DFT results

IrCo3 in Imm2
functional: r2SCAN meta-GGA
net moment: 1.5 μB per atom

Pd4La3Ge4 in Immm
functional: r2SCAN meta-GGA
electrons per atom (filled shells, Ge 4s): 1.4
band centre from the Fermi level (filled shells, Ge 4s): -8.76 eV
electrons per atom (filled shells, Ge 4p): 2.9
band centre from the Fermi level (filled shells, Ge 4p): -2.70 eV

PuScNa2Te4 in P2/m
functional: HSE06 hybrid DFT
calculated least direct gap: 1.53 eV

ScMgRbBr6 in P-31c
functional: r2SCAN+rVV10
distance to the next valence band: 0.00 eV

MnW2B2 in P4/mbm
functional: r2SCAN meta-GGA
sizes of spin moments (with spin-orbit coupling, Mn): 2.42 μB

Na3PbIn3Br8 in R-3m
functional: r2SCAN shifted to the HSE06 gap+SOC
refractive index at long wavelengths: 2.06
electronic permittivity: 4.23
refractive index at 589 nm: 2.16
birefringence at long wavelengths: 0.044
birefringence at 589 nm: 0.046
Abbe number: 13

Al2Au8Cr in C2/m
functional: r2SCAN meta-GGA
electrons per atom (filled shells, Cr 3d): 5.0
band centre from the Fermi level (filled shells, Cr 3d): -1.47 eV
electrons per atom (filled shells, Au 5d): 9.7
band centre from the Fermi level (filled shells, Au 5d): -5.04 eV
electrons per atom (filled shells, Al 3p): 2.5
band centre from the Fermi level (filled shells, Al 3p): -4.77 eV

Ir5TiY4 in P4/mmm
functional: r2SCAN meta-GGA
energy of formation: -0.8 eV per atom

NpLaBa2O6 in P21/c
functional: r2SCAN meta-GGA
mean electron mass: 35.00 electron masses

WTe3O12 in P2
functional: r2SCAN meta-GGA
shear modulus: 38.5 GPa
Young's modulus: 100 GPa
Poisson ratio: 0.30
density: 5.94 g/cm³
hydrostatic bulk modulus: 72.0 GPa
universal anisotropy index: 1.6

Ca3YZn4 in P4/mmm
functional: r2SCAN meta-GGA
unscreened plasma energy of free electrons: 4.80 eV
least unscreened plasma energy over polarisations: 3.75 eV
lowest plasmon: 11.96 eV
plasmonic quality −ε1/ε2 at 633 nm: 0.41
sunlight absorbed by an opaque piece: 36 %
daylight through a 10 nm film: 37 %

ordered Rb0.25Na0.75BeCl3 in R32
functional: r2SCAN+rVV10
mean electron mass: 0.46 electron masses

IrLi2O4 in C2/m
functional: HSE06 hybrid DFT
calculated least direct gap: 1.09 eV

PdRb2H4 in P42/mnm
functional: r2SCAN meta-GGA
hole mass (in the ab plane): 12 m_e
hole mass (along c): 13 m_e

HoMn2O5 in Pbam
functional: r2SCAN+U
electrons per atom (filled shells, Ho 5d): 1.1
band centre from the valence band top (filled shells, Ho 5d): -3.73 eV
electrons per atom (filled shells, Mn 3d): 4.8
band centre from the valence band top (filled shells, Mn 3d): -3.88 eV
electrons per atom (filled shells, O 2p): 5.0
band centre from the valence band top (filled shells, O 2p): -3.25 eV

CrBeCsS3 in Cmcm
functional: r2SCAN meta-GGA
energy of formation: -1.2 eV per atom

AgCaAs in P-62m
functional: r2SCAN meta-GGA
mean Bader basin volume (Ca): 13.8 Å³
mean Bader basin volume (Ag): 21.8 Å³
mean Bader basin volume (As): 28.6 Å³

C6H5K2NaO7 in P-1
functional: r2SCAN+rVV10
electrons per atom (filled shells, O 2p): 4.8
band centre from the valence band top (filled shells, O 2p): -2.86 eV

VCa3N3 in Cmcm
functional: HSE06 hybrid DFT
calculated least direct gap: 1.89 eV
calculated band gap with spin-orbit coupling: 1.89 eV

Zn2Au2Ag in C2/m
functional: r2SCAN meta-GGA
shear modulus: 29.1 GPa
Young's modulus: 80.9 GPa
Poisson ratio: 0.39
density: 13.1 g/cm³
hydrostatic bulk modulus: 123 GPa
universal anisotropy index: 2.3

ordered Zr3In0.5Al0.5 in P4/mmm
functional: r2SCAN meta-GGA
mean Bader charge (Zr): 0.46 e
mean Bader charge (In): -1.48 e
mean Bader charge (Al): -1.27 e

InMnAgTe3 in Cm
functional: r2SCAN+rVV10 shifted to the HSE06 gap
calculated onset above band gap: 0.17 eV
onset of direct absorption at 10 per μm: 2.11 eV
direct absorption at 589 nm: 9.7 per μm
efficiency of an ideal solar cell 0.5 μm thick by direct absorption: 29.2 %

AuTlS2 in P4/mbm
functional: r2SCAN+rVV10
interband onset: 0.77 eV
sunlight absorbed by an opaque piece: 66 %
daylight through a 10 nm film: 36 %
width of hyperbolic range: 0.00 eV
mean interband ε2 from 800 to 2500 nm: 1.3

Ca11InP9 in Iba2
functional: r2SCAN meta-GGA
energy above hull: 0.0 meV/atom
cohesive energy: 3.95 eV/atom
density: 2.84 g/cm³

TaCoKSe3 in P21/m
functional: r2SCAN meta-GGA
electrons per atom (filled shells, K 3p): 6.0
band centre from the Fermi level (filled shells, K 3p): -15.17 eV
electrons per atom (filled shells, Co 3d): 7.8
band centre from the Fermi level (filled shells, Co 3d): -2.34 eV
electrons per atom (filled shells, Ta 5d): 3.8
electrons per atom (filled shells, Se 4p): 4.7

Fe5CuO8 in F-43m
functional: r2SCAN+U
bulk over shear modulus: 2.71
longitudinal sound speed: 7.24 km/s
transverse sound speed: 3.60 km/s
mean sound speed: 4.04 km/s
Debye temperature: 545 K
minimum lattice thermal conductivity: 1.7 W/(m K)

Pd2NiCa2 in Immm
functional: r2SCAN meta-GGA
permittivity at 633 nm (ε1): -3.9
permittivity at 633 nm (ε2): 15

Ba4As3 in I-43d
functional: r2SCAN+rVV10
plasma frequency: 1.41 eV
rms Fermi velocity: 1.47 ×10⁵ m/s
resistivity times mean free path: 42.9 ×10⁻¹⁶ Ω m²
spin polarisation of current: -1 %

Cu4MgLa5 in P4/mmm
functional: r2SCAN meta-GGA
absorption of a small sphere in water (400 to 700 nm): 22 μm²/μm³
absorption of a small sphere in water (700 to 1350 nm): 6.8 μm²/μm³

In6Mg5 in P-1
functional: r2SCAN meta-GGA
electrons per atom (filled shells, In 5s): 1.4
band centre from the Fermi level (filled shells, In 5s): -5.38 eV
electrons per atom (filled shells, In 5p): 2.6
band centre from the Fermi level (filled shells, In 5p): -2.90 eV

Ga2InMgBa in I-4m2
functional: r2SCAN meta-GGA
reflectance (450 nm): 58 %
reflectance (550 nm): 53 %
reflectance (633 nm): 53 %
reflectance (650 nm): 54 %

GaMg in P4/mmm
functional: r2SCAN meta-GGA
nearest neighbours (Mg–Ga): 2.94 Å